Calculated properties

a-Al<sub>2</sub>O<sub>3</sub> (7.2 OH/nm²), Mo(CO)6 adsorbed on a full inhibitor layer of hexanethiol (bound by HexSH + OH* → C6H13S* + H2O; 4.5 per nm²), 1.11 nm² cell
functional: transition-state theory on r2SCAN+rVV10
remark: not checked against measurements; one patch of a glass that a learned potential made; the slab has a lower form; with estimated vibrations
base-10 logarithm of the rate constant for desorption of the intact molecule in s⁻¹ at 150 °C: 12.4

chlorinated monoclinic HfO2(-111), with 9.2 Cl per nm², reaction HfBr2* + 2 Cl* → Hf vacancy + HfCl2Br2(g) at a top Hf atom (originally bonded to 4 O and 3 Cl), 1.31 nm² cell
functional: HSE06-D3(BJ)//r2SCAN+rVV10
remark: not checked against measurements; includes the strain of a crowded layer; may include a rearrangement of the surface
etch product desorption energy: 1.86 eV

gas-phase reaction Zr(MeCp)(OiPr)3 → Zr(MeCp)(OH)(OiPr)2 + propene
functional: transition-state theory on r2SCAN-D4//PBE0-D3(BJ)
remark: not checked against measurements
log10(k∞/s⁻¹) at 200 °C: -13.2
log10(k∞/s⁻¹) at 300 °C: -8.5
log10(k∞/s⁻¹) at 400 °C: -5.2

Ge (space group Fd-3m), C on Ge's site at the 90° Shockley partial, Burgers vector 1/6⟨112⟩, line along ⟨110⟩, glide plane (111), core structure: glide set, with the double-period reconstruction, one defect per 16.1 Å of line
functional: HSE06 on r2SCAN geometries
remark: the same calculation in r2SCAN missed its lab check in Si; an electronic state is unsure
binding energy to the dislocation (positive = attractive) at a Fermi level 0.04 eV above the VBM: 0.83 eV
binding energy to the dislocation (positive = attractive) at a Fermi level 0.61 eV above the VBM: 0.83 eV

gaseous SnCl3(acac)⁻, doublet, anion of: (acetylacetonato)trichlorotin
functional: ωB97X-D3(BJ)
smallest ∠(Cl–Sn–O): 83 °
∠(Cl–Sn–O)_max: 169 °
bond angle ∠(O–Sn–O): 81 °

In-Ga-Zn oxide (amorphous, 2:2:1 metal atomic ratio), Zn atom (bonded to 4 O at 1.93 to 1.96 Å), defect-free, quenched sample 8
functional: r2SCAN with semicore states
remark: such values missed their lab check; a learned potential made the glass
⁶⁷Zn NMR quadrupolar coupling parameter C_Q: -8.7 MHz

gaseous Y(dmap)3, dmap: 1-dimethylamino-2-propoxo
functional: PBE0-D3(BJ)
molecular dipole: 3.08 D
HOMO level: -6.28 eV
calculated E<sub>gap</sub> (HOMO-LUMO): 5.95 eV
E<sub>ZPE</sub>: 1356.0 kJ mol⁻¹
S°(298 K): 747 J/(mol K)
harmonic IR peak position of the most intense band: 1185 1/cm

aluminium nitride (AlN) (space group P6<sub>3</sub>mc), ordered alloy with Sc substituting for 1 of 6 Al atoms, wurtzite structure, neutral Al5ScN6 cell of symmetry P31m, in shear on (10-10) along [-12-10], other stresses relaxed
functional: DFT-r2SCAN
remark: on a k-mesh that may miss the band edges
calculated band gap at 17.5% shear strain (highest occupied to lowest unoccupied level, zero if the dopant adds carriers): 3.95 eV
calculated band gap at 21% shear strain (highest occupied to lowest unoccupied level, zero if the dopant adds carriers): 3.83 eV
calculated band gap at 22.3% shear strain (highest occupied to lowest unoccupied level, zero if the dopant adds carriers): 3.76 eV
calculated band gap at 24.5% shear strain (highest occupied to lowest unoccupied level, zero if the dopant adds carriers): 3.65 eV
calculated band gap at 28% shear strain (highest occupied to lowest unoccupied level, zero if the dopant adds carriers): 3.46 eV

gaseous MoCl4(NEtMe)⁺, singlet, cation of: tetrachloro(ethylmethylamido)molybdenum
functional: ωB97X-D3(BJ)
remark: the ion is at best metastable
Hirshfeld charge of the molybdenum atom: 0.79 e
minimum Hirshfeld atomic charge q(Cl): -0.11 e
most positive chlorine Hirshfeld atomic charge: -0.01 e
Hirshfeld group charge of the methylethylamido (NMeEt) ligand: 0.43 e

a-SiO<sub>2</sub> (4.1 OH/nm²), MoO2Cl2 adsorbed on a full inhibitor layer of HCOOH (bound by HCOOH + OH* → CHO2* + H2O; 4.1 per nm²), 1.45 nm² cell
functional: r2SCAN+rVV10
remark: not checked against measurements; one patch of a glass that a learned potential made; the slab has a lower form
molecular adsorption energy (negative if bound): -0.96 eV

m-Hf<sub>0.5</sub>Zr<sub>0.5</sub>O<sub>2</sub> (space group P21/c) with substitutional La at 3.12% and Ga at 3.12% of cation sites plus charge-compensating vacancies at 1.56% of O sites, stress-free, one quasi-random Hf15Zr15LaGaO63 cell
functional: r2SCAN+rVV10
density: 7.841 g/cm^3
ω<sub>eff</sub> of the polar phonons: 335 1/cm

Cl adlayer on the Mo(321) surface, 1.11 nm² cell
functional: r2SCAN+rVV10//rev-vdW-DF2
adlayer formation energy per adsorbate at 12.6/nm², with gas-phase Cl<sub>2</sub> as the reference state: -2.58 eV
adlayer formation energy per adsorbate at 13.5/nm², with gas-phase Cl<sub>2</sub> as the reference state: -2.44 eV

BC* dissociation into B* and C* on the Al-terminated Al<sub>3</sub>Ta(110) surface
functional: harmonic transition-state theory on rev-vdW-DF2
remark: this method missed its lab check on barriers
log10 k<sub>fwd</sub> (s⁻¹) at 200 °C: -9.6
log10 k<sub>fwd</sub> (s⁻¹) at 300 °C: -5.6
log10 k<sub>fwd</sub> (s⁻¹) at 400 °C: -2.9
log10(k<sub>rev</sub>/s⁻¹) at 300 °C, per site at unit coverages: 8.8

scission of chemisorbed SiCl<sub>3</sub>N(CH<sub>3</sub>)<sub>2</sub> into adsorbed N(CH<sub>3</sub>)<sub>2</sub> and adsorbed SiCl<sub>3</sub> on CsCl-type RuSi(110) with Ru/Si termination
functional: optB88-vdW//rev-vdW-DF2
remark: not checked against measurements
reaction energy with each species adsorbed separately: -0.52 eV

In-Ga-Zn oxide (amorphous, 2:1:2 metal atomic ratio), In atom (neighbours O at 2.09, 2.14 and 2.15 Å; nearest metal Ga at 2.95 Å; 1.79 Å from the defect) with the most spin in its sphere at an O vacancy holding one H (charge 0; as H on metal; the missing O was bonded to 2 In and 1 Ga; nearest metals Ga at 1.6 Å, In at 1.8 Å, In at 3.2 Å, Ga at 3.2 Å and Zn at 3.5 Å)
functional: HSE06 on r2SCAN geometries
remark: not checked against measurements; a learned potential made the glass; this method's Ga and In couplings were 30 to 70% too small in two measured radicals; the isotropic part lacks core polarization; this form is never the stable one in HSE06
¹¹⁵In Fermi contact hyperfine coupling: 5637 MHz
¹¹⁵In hyperfine coupling tensor principal component (smallest in magnitude): 5530 MHz
principal value of A(¹¹⁵In) with the second-largest magnitude: 5535 MHz
largest-magnitude eigenvalue of the In-115 hyperfine matrix: 5845 MHz

amorphous In-Zn oxide (In:Zn = 1:3), Zn atom (bonded to 4 O at 1.88 to 2.12 Å), defect-free, quenched sample 3
functional: DFT-r2SCAN
remark: such values missed their lab check; a learned potential made the glass
⁶⁷Zn NMR quadrupolar coupling parameter C_Q: 35.1 MHz
electric field gradient asymmetry parameter: 0.69

polar orthorhombic (Pca21) Hf<sub>0.5</sub>Zr<sub>0.5</sub>O<sub>2</sub> with La on 6.25% of the cation sites and Ta on 6.25% of the cation sites, stress-free, one quasi-random Hf14Zr14La2Ta2O64 cell, uniform polarization reversal with the polar and spacer layers swapping roles
functional: DFT-PBEsol
remark: not checked against measurements; another path to the same state is lower
transition-state energy for polarization switching, relative to the initial polar state: 71.9 meV per formula unit

gaseous OsOF2⁺, doublet, cation of: difluorooxoosmium
functional: ωB97M-V//ωB97X-D3(BJ)
electronic energy of the quartet relative to the doublet: 0.53 eV

Al(CH<sub>2</sub>CHCH<sub>2</sub>)I(ads) → AlI(ads) + CH<sub>2</sub>CHCH<sub>2</sub>(ads) on mixed-terminated (Al/Ni) NiAl(110)
functional: harmonic transition-state theory on rev-vdW-DF2
remark: this method missed its lab check on barriers; the saddle has no imaginary mode on a rigid slab
log10 k<sub>fwd</sub> (s⁻¹) at 200 °C: 7.5
log10 k<sub>fwd</sub> (s⁻¹) at 300 °C: 8.2
log10 k<sub>fwd</sub> (s⁻¹) at 400 °C: 8.7
log10(k<sub>rev</sub>/s⁻¹) at 300 °C, per site at unit coverages: 10.9

gaseous MePO3H2⁺, doublet, cation of: methylphosphonic acid
functional: ωB97X-D3(BJ)
ZPE correction: 1.927 eV

a-InGaZnO<sub>4</sub> model prepared by cooling at 3 K/ps, Zn atom (bonded to 4 O; 2.46 Å from the defect) at interstitial H (charge -1; as a hydroxyl; nearest metals Ga at 2.4 Å, Zn at 2.5 Å, Zn at 2.9 Å, Zn at 2.9 Å and Ga at 3.1 Å)
functional: DFT-r2SCAN
remark: not checked against measurements; a learned potential made the glass; metals trap two of the electrons, and in HSE06 such forms are almost never as stable as charge +1; without the cell's charged background, about 0.2 eV higher per unit of positive charge; with the core hole its sign may differ
initial-state zinc 1s core-electron binding energy minus its mean value in the film without defects: -0.20 eV
initial-state Zn 1s core-level binding energy shift relative to the same atom in the defect-free structure: -0.16 eV

the gas-phase dissociative electron attachment e⁻ + TeS → Te⁻ + S
functional: PBE0-D3(BJ)//ωB97X-D3(BJ)
remark: not checked against measurements
E<sub>th</sub> (thermochemical, 0 K): 1.49 eV

OTi<sub>6</sub> (space group P-31c), r2SCAN structure
functional: LAK
specific Sharvin conductance, (0001) plane: 0.335 ×10¹⁵ S/m²
specific Sharvin conductance, (10-10) plane: 0.310 ×10¹⁵ S/m²
specific Sharvin conductance, (11-20) plane: 0.311 ×10¹⁵ S/m²
specific Sharvin conductance, (10-11) plane: 0.311 ×10¹⁵ S/m²

Si<sub>46</sub>N<sub>32</sub>C<sub>26</sub>H<sub>28</sub> model of a-SiCN:H at 21 at% H, reaction Si-H + HF → Si-F + H2 of one molecule with one Si-H bond, at the bond with the lowest transition state found
functional: PBE0-D3(BJ) on r2SCAN+rVV10 geometries
remark: barely checked against measurements; the glass is a bond-switching model; this glass's gap and easiest reactions may be those of defects; probably about 0.2 eV too low, to judge by coupled cluster on molecules; a higher saddle may lie on the way
reaction barrier measured from the molecule's most stable state beside the bond: 0.79 eV